stibivanite (Sb2VO5) (space group C2/c), spins ferromagnetic / GW (G0W0@r²SCAN) / computed VBM–CBM gap: 2.28 eV
GeH3Cl (space group Cmc2_1, orthorhombic), +1% (001) biaxial strain / HSE06+BSE / binding energy E_bind of the lowest momentum-direct exciton: 1.586 eV / E_opt (first bright exciton): 4.709 eV / refractive index at λ = 589 nm from the Bethe–Salpeter equation: 1.777
Ni7Mg (space group Fm-3m, cubic) / DFT (LDA) / magnetic moment per atom: 0.35 μB per atom
Co2GaGe (space group Fm-3m, cubic), ε = +2.25% along [111], all other strain components zero / DFT-PBEsol / orbital moment of the most magnetic element: 0.026 μ_B / strain energy: 4.457 meV per atom / axial stress under uniaxial loading (tensile positive): 5.289 GPa